Relaxed structures from a DFT study of the reaction RhCl(PF3)2* → Rh(PF3)2* + Cl* on Rh(111) precovered with 11.4 Al per nm²

They can include metastable forms and reference structures, such as a clean host or a free molecule. Learned potentials proposed many of the starting structures, and made any amorphous part.

A slab (Al18Rh100), relaxed in rev-vdW-DF2 with the first 50 atoms held:
118
Lattice="13.4753 0 0 -6.7377 11.67 0 0 0 27.5" pbc="T T F"
Rh 0 1.556 6
Rh 2.695 1.556 6
Rh 5.39 1.556 6
Rh 8.085 1.556 6
Rh 10.78 1.556 6
Rh -1.347 3.89 6
Rh 1.348 3.89 6
Rh 4.043 3.89 6
Rh 6.738 3.89 6
Rh 9.433 3.89 6
Rh -2.695 6.224 6
Rh 0 6.224 6
Rh 2.695 6.224 6
Rh 5.39 6.224 6
Rh 8.085 6.224 6
Rh -4.043 8.558 6
Rh -1.347 8.558 6
Rh 1.348 8.558 6
Rh 4.043 8.558 6
Rh 6.738 8.558 6
Rh -5.39 10.892 6
Rh -2.695 10.892 6
Rh 0 10.892 6
Rh 2.695 10.892 6
Rh 5.39 10.892 6
Rh 1.348 0.778 8.2
Rh 4.043 0.778 8.2
Rh 6.738 0.778 8.2
Rh 9.433 0.778 8.2
Rh 12.128 0.778 8.2
Rh 0 3.112 8.2
Rh 2.695 3.112 8.2
Rh 5.39 3.112 8.2
Rh 8.085 3.112 8.2
Rh 10.78 3.112 8.2
Rh -1.347 5.446 8.2
Rh 1.348 5.446 8.2
Rh 4.043 5.446 8.2
Rh 6.738 5.446 8.2
Rh 9.433 5.446 8.2
Rh -2.695 7.78 8.2
Rh 0 7.78 8.2
Rh 2.695 7.78 8.2
Rh 5.39 7.78 8.2
Rh 8.085 7.78 8.2
Rh -4.043 10.114 8.2
Rh -1.347 10.114 8.2
Rh 1.348 10.114 8.2
Rh 4.043 10.114 8.2
Rh 6.738 10.114 8.2
Rh 4.052 2.33 10.349
Rh 2.691 9.331 10.343
Rh 0 0 10.38
Rh 2.697 0 10.351
Rh 5.4 0.002 10.367
Rh 10.782 0.002 10.36
Rh -1.35 2.339 10.378
Rh 1.35 2.342 10.371
Rh 6.731 2.339 10.37
Rh 9.428 2.334 10.36
Rh 0.01 4.663 10.357
Rh 2.701 4.667 10.353
Rh 5.396 4.664 10.362
Rh 8.078 4.671 10.365
Rh 10.776 4.673 10.35
Rh -1.345 7.003 10.369
Rh 1.34 7.007 10.358
Rh 4.052 7 10.369
Rh 6.738 7 10.37
Rh 9.433 6.99 10.365
Rh -2.692 9.331 10.357
Rh 0.002 9.333 10.382
Rh 5.4 9.334 10.371
Rh 8.083 9.336 10.366
Rh 1.344 11.663 10.353
Rh 8.081 1.549 12.557
Rh 2.685 1.56 12.558
Rh -1.361 3.901 12.585
Rh 1.356 3.901 12.609
Rh 4.042 3.904 12.563
Rh 6.727 3.9 12.644
Rh 9.427 3.895 12.558
Rh -2.713 6.215 12.63
Rh -0.001 6.193 12.608
Rh 2.701 6.209 12.558
Rh 5.387 6.218 12.646
Rh 8.061 6.238 12.635
Rh -4.055 8.567 12.564
Rh -1.359 8.555 12.611
Rh 4.052 8.566 12.57
Rh 6.723 8.553 12.638
Rh -2.707 10.885 12.555
Rh -0.003 10.9 12.636
Rh 2.697 10.896 12.563
Rh 5.387 10.904 12.61
Rh -0.002 1.579 12.66
Rh 5.369 1.563 12.695
Rh 10.746 1.558 12.678
Rh 1.371 8.552 12.662
Rh -5.379 10.893 12.676
Al 9.168 0.624 14.585
Al 12.071 0.76 14.629
Al 1.484 0.911 14.623
Al 6.85 2.291 14.594
Al 3.797 2.505 14.575
Al 0.019 3.425 14.588
Al 10.701 3.351 14.581
Al 8.131 4.691 14.575
Al 3.922 5.337 14.577
Al 1.428 6.757 14.574
Al -1.357 6.905 14.568
Al -4.118 7.146 14.578
Al 5.298 7.757 14.597
Al 0.003 9.328 14.597
Al 2.904 9.446 14.563
Al -3.817 9.973 14.586
Al 6.714 10.078 14.629
Al -1.493 11.589 14.601
